Computed values

When a two-dimensional (2D) nanosheet of In<sub>5</sub>GaTe<sub>3</sub>Se<sub>3</sub> [Cm, no. 8] (thickness 1 layer) is calculated with PBE+D3(BJ), the ΔH<sub>f</sub> is -0.30 eV/atom. We ran WC on the (001) surface of W2MoSi6 [C222] (13.3 Å film) and found that its work function Φ is 4.34 eV. We ran HSEsol on a Sb<sub>Te</sub> center in ZnHgSTe [Pmm2, no. 25] (substituted fraction x = 1/8) and found that its calculated E<sub>gap</sub> (HOMO-LUMO) is 0.000 eV. We ran PBE+D3(BJ) on a Hg<sub>Ga</sub> center (site 2 of 4) in Ga<sub>4</sub>Se<sub>3</sub>S [P3m1, no. 156] (substituted fraction x = 1/16) and found that its lattice constant a is 3.767 Å, its c-axis length is 15.66 Å, its mean distance between the dopant and its 4 nearest neighbours is 2.570 Å and its relative change in volume per atom is -0.087 %. We ran PBE on fluorite-type CoSi2 [Fm-3m] and found that its density of states N(E) averaged over approximately E<sub>F</sub> ± 0.4 eV is 0.343 states/eV per atom, its modulus of rigidity (Hill average) is 74.04 GPa, its Young's modulus (Voigt–Reuss–Hill average) is 195.4 GPa, its c<sub>11</sub> is 248.3 GPa, its c<sub>12</sub> is 146.2 GPa and its c<sub>44</sub> is 94.99 GPa. In experiments on CoSi2 (Fm-3m), the Young's modulus is 160 GPa, the C11 is 225 GPa (single crystal, 298 K, ultrasonic), the C12 is 138 GPa (single crystal, 298 K, ultrasonic) and the C44 is 84 GPa (single crystal, 298 K, ultrasonic). We ran PBE on the (110) surface of Sc2Ta2GaAs [F222] (6.8 Å film) and found that its work function Φ is 3.56 eV. When a NbWGe<sub>2</sub>Si<sub>2</sub>(100) slab [C2/m, no. 12] (film 4.1 angstroms in thickness) is calculated with r2SCAN, the density of states N(E) averaged over approximately E<sub>F</sub> ± 0.2 eV is 0.723 states/eV per atom. We ran r2SCAN on SnSiO<sub>4</sub> [P2, no. 3] and found that its lattice constant a is 5.114 Å, its b is 5.654 Å, its c-axis length is 9.742 Å, its theoretical density is 3.738 g/cm³, its mean distance to the closest neighbouring atom is 1.704 Å and its β angle of the conventional unit cell is 94.16 degrees. When the point defect Br_{S} (site 2 of 4) in ReMo3S4Se4 [Pm, monoclinic] (Br doping level: 12.5%) is calculated with PBE+D3(BJ), the lattice constant a is 5.529 Å, the b is 3.208 Å, the c-axis length is 12.87 Å, the mean distance between the dopant and its 3 nearest neighbours is 2.822 Å and the relative change in volume per atom is 3.501 %. When Hf<sub>2</sub>CN [P4/mmm, no. 123] is calculated with PBE, the density of states N(E) averaged over approximately E<sub>F</sub> ± 0.2 eV is 0.211 states/eV per atom and the mean magnitude of the group velocity on the Fermi surface is 9.281 10⁵ m/s. We ran PBE on a face-centered cubic Pd(111) slab (film 9.0 angstroms in thickness) and found that its density of states N(E) averaged over approximately E<sub>F</sub> ± 0.2 eV is 2.341 states/eV per atom. When a two-dimensional (2D) nanosheet of Hf<sub>4</sub>Te<sub>7</sub>S is calculated with PBEsol (remark: doubtful), the work function Φ is 4.74 eV. We ran WC on W<sub>2</sub>CrMoO<sub>12</sub> [Pmm2, no. 25] and found that its volume per atom is 13.7 Å³/atom. When a freestanding sheet of GeBiSbTe4 [R3m, rhombohedral] (thickness 1 layer) is calculated with r2SCAN+rVV10, the ΔH<sub>f</sub> is -0.09 eV/atom. We ran HSE06 on a GeSiO<sub>4</sub>(110) slab [I4<sub>1</sub>md, no. 109] (film 6.5 angstroms in thickness) and found that its calculated direct band gap is 4.854 eV. When BaAu<sub>5</sub> [P6/mmm, no. 191] is calculated with r2SCAN (remark: doubtful), the density of states N(E) averaged over approximately E<sub>F</sub> ± 0.4 eV is 0.342 states/eV per atom. When a hR6-CaSi<sub>2</sub>(11-20) slab (film 3.8 angstroms in thickness) is calculated with PBEsol, the surface energy is 0.95 J/m². When Mn<sub>3</sub>Fe<sub>2</sub>RuAs<sub>3</sub> [Amm2, no. 38] is calculated with LDA, the density of states N(E) averaged over approximately E<sub>F</sub> ± 0.4 eV is 0.720 states/eV per atom, the spin polarization P close to the Fermi level is -38.96 % and the maximum local spin moment is 3.110 Bohr magnetons. We ran BLYP on the (010) surface of CoWP [Pnma] (5.6 Å film) and found that its work function Φ is 4.21 eV. We ran PBE on P substituting for B in AlB2-type TaB2 [P6/mmm] (under +0.75% of biaxial strain in the (0001) plane, 6.25% P) and found that its density of states N(E) averaged over approximately E<sub>F</sub> ± 0.4 eV is 0.366 states/eV per atom. When a Ge<sub>Sb</sub> center (next to 4 Ga) in InGa<sub>2</sub>Al<sub>2</sub>Sb<sub>5</sub> [R3m, no. 160] (6.67% Ge doping) is calculated with PBE, the lattice constant a is 4.434 Å, the c-axis length is 54.29 Å, the mean distance between the dopant and its 4 nearest neighbours is 2.515 Å and the relative change in volume per atom is -1.769 %. We ran PBE on the (100) surface plane of rutile (TiO<sub>2</sub>) (film 4.6 angstroms in thickness) and found that its mean distance to the closest neighbouring atom is 1.826 Å, its extent of the slab's atomic coordinates along the surface normal is 4.148 Å and its shortest nearest-neighbor distance is 1.816 Å. When the (100) surface of AgCuIn2S4 [I-4] (11.2 Å film) is calculated with r2SCAN, the IP is 5.25 eV. We ran PBE on Al<sub>3</sub>Ga<sub>3</sub>As<sub>4</sub>P<sub>2</sub> [Cm, no. 8] and found that its calculated band gap is 1.30 eV.